isotropic Eliashberg theory in r2SCAN run on Sc2Tc2C3 [C2/m], spin-orbit: if heavy finished: superconducting Tc within the isotropic approximation to Eliashberg theory = 1.4 K
Eliashberg theory (on r2SCAN's linear response, with PBEsol's spin-orbit correction) run on CdSiTe3 [P-31m], spin-orbit: if heavy finished: superconducting Tc within the isotropic approximation to Eliashberg theory = 0.5 K, superconducting transition temperature from anisotropic Eliashberg theory in r2SCAN, including any correction for spin-orbit coupling = 0.6 K, λ = 0.52, logarithmic average phonon frequency ω_log in r2SCAN, including any spin-orbit correction = 6.3 meV, Sommerfeld coefficient γ (r2SCAN, SOC-corrected where applicable) = 11.32 mJ/(mol K²), r2SCAN London penetration depth λL in the clean limit, including any SOC correction = 121 nm
isotropic Eliashberg theory in r2SCAN run on Zr6PtPb2 [P-62m] finished: superconducting Tc within the isotropic approximation to Eliashberg theory = 1.1 K
Eliashberg theory (on r2SCAN's linear response, with PBEsol's spin-orbit correction) run on MgHg2 [I4/mmm], spin-orbit: if heavy finished: superconducting Tc within the isotropic approximation to Eliashberg theory = 1.1 K, superconducting transition temperature from anisotropic Eliashberg theory in r2SCAN, including any correction for spin-orbit coupling = 1.2 K, λ = 0.66, logarithmic average phonon frequency ω_log in r2SCAN, including any spin-orbit correction = 5.2 meV, Sommerfeld coefficient γ (r2SCAN, SOC-corrected where applicable) = 3.14 mJ/(mol K²), r2SCAN London penetration depth λL in the clean limit, including any SOC correction = 39 nm; vs expt.: superconducting temperature 4 K (tI6 (MoSi2))
isotropic Eliashberg theory in r2SCAN run on Y3GaN [Pm-3m] finished: superconducting Tc within the isotropic approximation to Eliashberg theory = 0.0 K
isotropic Eliashberg theory in r2SCAN run on Zr4N3H [Pm-3m] finished: superconducting Tc within the isotropic approximation to Eliashberg theory = 11.2 K
isotropic Eliashberg theory in r2SCAN run on Y2Sc3Se5 [R-3m] finished: superconducting Tc within the isotropic approximation to Eliashberg theory = 8.4 K
isotropic Eliashberg theory in r2SCAN run on Ba3Zn2Ga4 [Cmmm], spin-orbit: if heavy finished: superconducting Tc within the isotropic approximation to Eliashberg theory = 1.9 K
isotropic Eliashberg theory in r2SCAN run on α-V3S finished: superconducting Tc within the isotropic approximation to Eliashberg theory = 4.6 K
isotropic Eliashberg theory in PBEsol run on La2AgSi3 [P-6m2] finished: superconducting Tc within the isotropic approximation to Eliashberg theory = 6.6 K
isotropic Eliashberg theory in r2SCAN run on NaNb2CO2 [P6_3/mmc], spin-orbit: if heavy finished: superconducting Tc within the isotropic approximation to Eliashberg theory = 7.2 K
isotropic Eliashberg theory in PBEsol run on ordered Na0.5Li0.5C6 [Immm] finished: superconducting Tc within the isotropic approximation to Eliashberg theory = 0.7 K
Eliashberg theory (on r2SCAN's linear response, with PBEsol's spin-orbit correction) run on InSb2Te4 [R-3m], spin-orbit: if heavy finished: superconducting Tc within the isotropic approximation to Eliashberg theory = 6.8 K, superconducting transition temperature from anisotropic Eliashberg theory in r2SCAN, including any correction for spin-orbit coupling = 6.8 K, λ = 1.45, logarithmic average phonon frequency ω_log in r2SCAN, including any spin-orbit correction = 5.5 meV, Sommerfeld coefficient γ (r2SCAN, SOC-corrected where applicable) = 17.28 mJ/(mol K²), r2SCAN London penetration depth λL in the clean limit, including any SOC correction = 123 nm
isotropic Eliashberg theory in r2SCAN run on PdZnAs [F-43m] finished: superconducting Tc within the isotropic approximation to Eliashberg theory = 6.3 K
Eliashberg theory (on r2SCAN's linear response, with PBEsol's spin-orbit correction) run on Si2Te3 [R-3m], spin-orbit: if heavy finished: superconducting Tc within the isotropic approximation to Eliashberg theory = 4.5 K, superconducting transition temperature from anisotropic Eliashberg theory in r2SCAN, including any correction for spin-orbit coupling = 4.7 K, λ = 0.85, logarithmic average phonon frequency ω_log in r2SCAN, including any spin-orbit correction = 9.7 meV, Sommerfeld coefficient γ (r2SCAN, SOC-corrected where applicable) = 10.46 mJ/(mol K²), r2SCAN London penetration depth λL in the clean limit, including any SOC correction = 69 nm
isotropic Eliashberg theory in r2SCAN run on NiGaSi [F-43m] finished: superconducting Tc within the isotropic approximation to Eliashberg theory = 0.6 K